According to DFT (r2SCAN), potassium gold germanide (K4Au7Ge2) (space group R-3m) has a 400–700 nm absorption cross section per volume of a sphere in water in the small-particle limit of 20 μm²/μm³ and a 700–1350 nm absorption cross section per volume of a sphere in water in the small-particle limit of 6.4 μm²/μm³.

At the DFT (r2SCAN) level, calcium nickel phosphide (CaNi4P3) (space group P4/mmm) shows a 400–700 nm absorption cross section per volume of a sphere in water in the small-particle limit of 20 μm²/μm³ and a 700–1350 nm absorption cross section per volume of a sphere in water in the small-particle limit of 8.8 μm²/μm³.

According to DFT (r2SCAN), the Y-Mg-Au-Al compound YMgAu2Al2 (space group P-3m1) has a 400–700 nm absorption cross section per volume of a sphere in water in the small-particle limit of 21 μm²/μm³ and a 700–1350 nm absorption cross section per volume of a sphere in water in the small-particle limit of 5.6 μm²/μm³.

At the DFT (r2SCAN) level, the Rh-Cu-Zn compound RhCu2Zn5 (space group I4/mmm) shows a 400–700 nm absorption cross section per volume of a sphere in water in the small-particle limit of 21 μm²/μm³ and a 700–1350 nm absorption cross section per volume of a sphere in water in the small-particle limit of 3.3 μm²/μm³.

According to DFT (r2SCAN), the Sr-Cu-In compound Sr2CuIn7 (space group P-4m2) has a 400–700 nm absorption cross section per volume of a sphere in water in the small-particle limit of 12 μm²/μm³ and a 700–1350 nm absorption cross section per volume of a sphere in water in the small-particle limit of 5.0 μm²/μm³.

According to DFT (r2SCAN), ScTe (space group P63/mmc) has a 400–700 nm absorption cross section per volume of a sphere in water in the small-particle limit of 23 μm²/μm³ and a 700–1350 nm absorption cross section per volume of a sphere in water in the small-particle limit of 12 μm²/μm³.

According to DFT (r2SCAN), the Cu-Au-Ga compound Cu5AuGa2 (space group I4/mmm) has a 400–700 nm absorption cross section per volume of a sphere in water in the small-particle limit of 24 μm²/μm³ and a 700–1350 nm absorption cross section per volume of a sphere in water in the small-particle limit of 2.8 μm²/μm³.

At the DFT (r2SCAN) level, the Os-Sn compound Os3Sn7 (space group Im-3m) shows a 400–700 nm absorption cross section per volume of a sphere in water in the small-particle limit of 7.5 μm²/μm³ and a 700–1350 nm absorption cross section per volume of a sphere in water in the small-particle limit of 8.4 μm²/μm³.

According to DFT (r2SCAN), barium lanthanum copper silicide (BaLaCu2Si2) (space group P-3m1) has a 400–700 nm absorption cross section per volume of a sphere in water in the small-particle limit of 23 μm²/μm³ and a 700–1350 nm absorption cross section per volume of a sphere in water in the small-particle limit of 5.8 μm²/μm³.

At the DFT (r2SCAN) level, the Zr-Zn-Al compound Zr3Zn4Al2 (space group C2/m) shows a 400–700 nm absorption cross section per volume of a sphere in water in the small-particle limit of 15 μm²/μm³ and a 700–1350 nm absorption cross section per volume of a sphere in water in the small-particle limit of 5.6 μm²/μm³.

According to r2SCAN+U, cubic quadruple perovskite CaMn7O12 has a 400–700 nm absorption cross section per volume of a sphere in water in the small-particle limit of 12 μm²/μm³ and a 700–1350 nm absorption cross section per volume of a sphere in water in the small-particle limit of 20 μm²/μm³.

At the DFT (r2SCAN) level, Sc5Rh3 (space group Cmmm) shows a 400–700 nm absorption cross section per volume of a sphere in water in the small-particle limit of 16 μm²/μm³ and a 700–1350 nm absorption cross section per volume of a sphere in water in the small-particle limit of 5.5 μm²/μm³.

At the DFT (r2SCAN) level, the Mg-Zr-Ga compound MgZr2Ga (space group P4/mmm) shows a 400–700 nm absorption cross section per volume of a sphere in water in the small-particle limit of 16 μm²/μm³ and a 700–1350 nm absorption cross section per volume of a sphere in water in the small-particle limit of 6.6 μm²/μm³.

At the DFT (r2SCAN) level, copper gold silicide (Cu2AuSi) (space group Pnma) shows a 400–700 nm absorption cross section per volume of a sphere in water in the small-particle limit of 13 μm²/μm³ and a 700–1350 nm absorption cross section per volume of a sphere in water in the small-particle limit of 5.9 μm²/μm³.

At the DFT (r2SCAN) level, the Sc-Zr-Ag compound Sc2ZrAg (space group Imm2) shows a 400–700 nm absorption cross section per volume of a sphere in water in the small-particle limit of 19 μm²/μm³ and a 700–1350 nm absorption cross section per volume of a sphere in water in the small-particle limit of 6.2 μm²/μm³.

At the r2SCAN+U level, strontium nickel iron oxide (Sr3NiFe2O9) (space group P-3m1) shows a 400–700 nm absorption cross section per volume of a sphere in water in the small-particle limit of 18 μm²/μm³ and a 700–1350 nm absorption cross section per volume of a sphere in water in the small-particle limit of 18 μm²/μm³.

According to DFT (r2SCAN), Ir5AuZn6 (space group Immm) has a 400–700 nm absorption cross section per volume of a sphere in water in the small-particle limit of 18 μm²/μm³ and a 700–1350 nm absorption cross section per volume of a sphere in water in the small-particle limit of 6.7 μm²/μm³.

According to DFT (r2SCAN), the Ti-Mn-Co compound TiMn2Co (space group F-43m) has a 400–700 nm absorption cross section per volume of a sphere in water in the small-particle limit of 12 μm²/μm³ and a 700–1350 nm absorption cross section per volume of a sphere in water in the small-particle limit of 3.4 μm²/μm³.

At the DFT (r2SCAN) level, BaMg9Al3 (space group C2/m) shows a 400–700 nm absorption cross section per volume of a sphere in water in the small-particle limit of 9.6 μm²/μm³ and a 700–1350 nm absorption cross section per volume of a sphere in water in the small-particle limit of 2.4 μm²/μm³.

According to r2SCAN+rVV10, the Ba-Ga-Bi compound Ba2GaBi4 (space group I4/mmm) has a 400–700 nm absorption cross section per volume of a sphere in water in the small-particle limit of 22 μm²/μm³ and a 700–1350 nm absorption cross section per volume of a sphere in water in the small-particle limit of 3.3 μm²/μm³.

According to DFT (r2SCAN), the Ru-Au-Al compound Ru2AuAl3 (space group Cmmm) has a 400–700 nm absorption cross section per volume of a sphere in water in the small-particle limit of 16 μm²/μm³ and a 700–1350 nm absorption cross section per volume of a sphere in water in the small-particle limit of 5.6 μm²/μm³.

According to DFT (r2SCAN), the Y-Rh-Ga compound Y2Rh2Ga (space group C2/c) has a 400–700 nm absorption cross section per volume of a sphere in water in the small-particle limit of 16 μm²/μm³ and a 700–1350 nm absorption cross section per volume of a sphere in water in the small-particle limit of 5.1 μm²/μm³.

At the DFT (r2SCAN) level, the Sr-Cu-Zn-Al compound Sr2CuZn6Al (space group R-3m) shows a 400–700 nm absorption cross section per volume of a sphere in water in the small-particle limit of 17 μm²/μm³ and a 700–1350 nm absorption cross section per volume of a sphere in water in the small-particle limit of 4.6 μm²/μm³.

According to DFT (r2SCAN), the Zn-In-Ga compound Zn3InGa2 (space group C2/m) has a 400–700 nm absorption cross section per volume of a sphere in water in the small-particle limit of 5.0 μm²/μm³ and a 700–1350 nm absorption cross section per volume of a sphere in water in the small-particle limit of 1.6 μm²/μm³.

At the DFT (r2SCAN) level, ScAgSn (space group F-43m) shows a 400–700 nm absorption cross section per volume of a sphere in water in the small-particle limit of 11 μm²/μm³ and a 700–1350 nm absorption cross section per volume of a sphere in water in the small-particle limit of 2.6 μm²/μm³.

According to DFT (r2SCAN), La3Cu4Ge4 (space group Immm) has a 400–700 nm absorption cross section per volume of a sphere in water in the small-particle limit of 11 μm²/μm³ and a 700–1350 nm absorption cross section per volume of a sphere in water in the small-particle limit of 4.3 μm²/μm³.

At the r2SCAN+rVV10 level, lead selenide (Pb6Se5) (space group C2/m) shows a 400–700 nm absorption cross section per volume of a sphere in water in the small-particle limit of 7.9 μm²/μm³ and a 700–1350 nm absorption cross section per volume of a sphere in water in the small-particle limit of 5.1 μm²/μm³.

According to DFT (r2SCAN), Ti3CTe3 (space group P2_1/m) has a 400–700 nm absorption cross section per volume of a sphere in water in the small-particle limit of 14 μm²/μm³ and a 700–1350 nm absorption cross section per volume of a sphere in water in the small-particle limit of 6.1 μm²/μm³.

At the DFT (r2SCAN) level, In3Ga8Sn (space group R3m) shows a 400–700 nm absorption cross section per volume of a sphere in water in the small-particle limit of 2.5 μm²/μm³ and a 700–1350 nm absorption cross section per volume of a sphere in water in the small-particle limit of 0.64 μm²/μm³.

According to DFT (r2SCAN), barium strontium protactinium oxide (Ba4SrPa3O12) (space group Im-3m) has a 400–700 nm absorption cross section per volume of a sphere in water in the small-particle limit of 0.72 μm²/μm³ and a 700–1350 nm absorption cross section per volume of a sphere in water in the small-particle limit of 0.30 μm²/μm³.

According to DFT (r2SCAN), the Nb-Mn compound Nb5Mn3 (space group P4/mmm) has a 400–700 nm absorption cross section per volume of a sphere in water in the small-particle limit of 8.3 μm²/μm³ and a 700–1350 nm absorption cross section per volume of a sphere in water in the small-particle limit of 3.0 μm²/μm³.

At the DFT (r2SCAN) level, Mg2TiZn3 (space group P4/mmm) shows a 400–700 nm absorption cross section per volume of a sphere in water in the small-particle limit of 12 μm²/μm³ and a 700–1350 nm absorption cross section per volume of a sphere in water in the small-particle limit of 3.8 μm²/μm³.